crystal	space group	functional	remark	energy of mixing from KCaAs and KCaBi in the P4/nmm structure [meV/atom]
BiCa2K2As	#99	WC	doubtful: it includes the strain energy of another functional's geometry	12.48